Calculated properties

Si-doped polar orthorhombic (Pca2_1) ZrO2 with Si on 3.12% of the cation sites and uncompensated vacancies on 3.12% of the O sites, stress-free, single Zr31SiO62 special quasirandom structure, collective polarization reversal through the Pbcm intermediate with oxygen crossing the cation planes by r2SCAN+rVV10 (remark: this method missed its lab check; real films switch at far lower fields) -> intrinsic coercive field from the path's steepest slope (forward) 14.3 MV/cm, intrinsic coercive field from the path's steepest slope (backward) 14.0 MV/cm
beta-trisilicon tetranitride, interstitial Mg (Mg_i), net charge +2 e by HSE06 (partly with r2SCAN force constants) + T-matrix (remark: not checked against measurements; the defect's scattering is probably a little low; a weak resonance can come from the cell's size; this method makes the pure crystal's conductivity far too high; rough, as an atom is too loosely held to be harmonic) -> resonant phonon-scattering frequency 3.0 THz
bare Ir(111), S atom (bonded to 4 F, and to Ir of the surface) of intact adsorbed SF4, coverage 0.98 per nm² by r2SCAN on r2SCAN+rVV10 geometries (remark: at best metastable, as a reacted form is lower) -> Bader charge of S (ground state) 2.47 e, Bader charge of S (with the core hole, counting its charge) 1.75 e, adsorbate's gain of Bader electrons with the core hole (which overstates the charge transfer) 0.95
orthorhombic-phase Hf0.5Zr0.5O2 with TiN(111) top and bottom electrodes, Ti atom (bonded to 3 N at 2.05 to 2.14 Å, 1 O at 2.19 Å and 1 Hf at 3.46 Å; in the electrode's outer plane that the polarization points away from) in a stack by r2SCAN ΔSCF (remark: atoms' shifts narrowly missed their lab check; one small model of the interface; the stack's own moments are left out) -> core-level Ti 2p3/2 binding energy (from the Fermi level, calibrated to one measured line) 454.68 eV, core-level Ti 2p binding-energy shift (relative to the mean line inside the electrode) -0.44 eV
Be-doped rock-salt MgO (6 Be replacing Mg in 16 formula units), stress-free P1 cell, most stable ordering found, pseudocubic frame with a ≤ b ≤ c by PBEsol (remark: not checked against measurements; the rock-salt cell is probably only metastable; the rock-salt cell is far from its ideal form) -> lattice constant a 4.194 Å, lattice constant b 4.200 Å, lattice constant c 4.395 Å, volume per formula unit 19.18 Å³, largest deviation of a cell angle from 90° 7.7 degrees
[TiF5(H2O)]2- (solvent: water), octahedral coordination, spin doublet by B3LYP-D4/C-PCM with no outer waters -> highest harmonic wavenumber 3832 cm-1
Ge(111) surface with H termination, neutral As atom on Ge's site, 1.25 nm² surface cell by r2SCAN+rVV10 -> mean length of the As atom's bonds to the host (in the top atomic layer) 2.49 Å, mean length of the As atom's bonds to the host (in the second atomic layer) 2.49 Å, mean length of the As atom's bonds to the host (in the third atomic layer) 2.50 Å, mean length of the As atom's bonds to the host (in the fourth atomic layer) 2.50 Å, mean length of the As atom's bonds to the host (in the eighth atomic layer) 2.50 Å, mean length of the As atom's bonds to the host (in the top atomic layer, without that site's H) 2.48 Å
Cu/Rh(2 ML)/Ru(0001) (single adatom, pseudomorphic film) by transition-state theory on r2SCAN+rVV10 with PBEsol's prefactor (remark: not checked against measurements; the slab's magnetism may be an artefact; the added element's arrangement is assumed; only a scale, as the barrier is under 3 kT) -> rate per path of hopping in the easiest direction (250 °C) 1.5e+11 s⁻¹, rate per path of hopping in the easiest direction (400 °C) 2.7e+11 s⁻¹
monoclinic hafnium(IV) oxide in P2_1/c, no. 14, O vacancy (VO), charge -2, spin 1, on the O site with 4 Hf at a mean 2.20 Å, about C1 symmetry, nucleus: O with 4 Hf at 2.11 to 2.25 Å, 4.53 Å from the atom with the most spin by r2SCAN on HSE06 geometries (remark: the ground state is unsure; in a test radical the isotropic part was over 25% off the all-electron value) -> isotropic ¹⁷O hyperfine coupling a -3.83 MHz, axial ¹⁷O hyperfine coupling b (A∥ = a + 2b) -1.63 MHz
mixed H/Cl-terminated Si(110), made from the one-H-per-top-Si-atom surface by replacing 0.8 H per nm² with Cl, 1.25 nm² surface cell by HSE06//r2SCAN+rVV10 (remark: r2SCAN+rVV10 missed its lab check on level shifts) -> shift of the vacuum level from the unmodified surface (against the potential deep in the slab) 0.18 eV
gaseous AlH(NCO)⁺, singlet, cation of: hydrido(isocyanato)aluminium by ωB97X-D3(BJ) -> Hirshfeld charge on the Al atom 1.09 e, Hirshfeld charge on the H atom -0.02 e, Hirshfeld charge on the isocyanato ligand -0.07 e
aqueous conversion of [Cu(C3H5O3)(H2O)4]⁺ (octahedral, doublet, ligand bound by 1 alcohol OH and 1 carboxyl O, protonated at coordinated alcohol O) to [Cu(C3H5O3)(H2O)3]⁺ (square pyramidal, doublet, ligand bound by 1 alcohol OH and 1 carboxyl O, protonated at coordinated alcohol O), balanced by liquid water; ligand, in any protonation state: L-lactate by r2SCAN-D4/SMD//B3LYP-D4 with no outer waters (remark: not checked against measurements) -> standard Gibbs energy change at 25 °C 1.2 kJ/mol
molybdenum in Im-3m, no. 229, free-standing (100) slab, 1.1 nm thick,, 7-atomic-layer slab, ordered N adsorption on the top side at a coverage of 10.1 × 10¹⁴ atoms/cm² by r2SCAN (remark: magnetic here, unlike the bulk, perhaps spuriously; another spin state competes) -> density of states at the Fermi level (per atom of the conductor) 0.863 states/(eV atom)
PtLa in Cmcm, no. 63 by RPBE + Boltzmann transport (remark: the same calculation in r2SCAN missed its lab check) -> phonon-limited resistivity at 295 K (along a) 17.7 μΩ cm, phonon-limited resistivity at 295 K (along b) 23.5 μΩ cm, phonon-limited resistivity at 295 K (along c) 12.7 μΩ cm, phonon-limited resistivity at 295 K (averaged over directions) 16.9 μΩ cm
adsorbed Al(C2H5)Br on the Al-terminated γ-TiAl(110) surface by rev-vdW-DF2 (remark: this method missed its lab check) -> formation energy (against Al(s), HBr(g), CH4(g) and H2(g)) -1.09 eV
organosilicate glass (SiCOH) with CH3/Si = 1 (Si22C22O33H66 model), one triplet O2 molecule, at the transition state in the bottleneck of one simulation cell, centered 1.19 Å from the nearest atom of the unperturbed glass, shortest contact O···H 2.53 Å by r2SCAN+rVV10 (remark: the glass is a bond-switching model; the search can miss sites where the gas takes an electron or reacts; what the saddle joins is unconfirmed; one of the path's saddles is unconfirmed, so the barrier may be too low; the top is approximate, as no saddle converged) -> harmonic wavenumber of the guest with the glass held still (highest mode) 1630 cm-1, harmonic wavenumber of the guest with the glass held still (2nd highest mode) 110 cm-1, harmonic wavenumber of the guest with the glass held still (3rd highest mode) 100 cm-1, harmonic wavenumber of the guest with the glass held still (4th highest mode) 80 cm-1, harmonic wavenumber of the guest with the glass held still (5th highest mode) 80 cm-1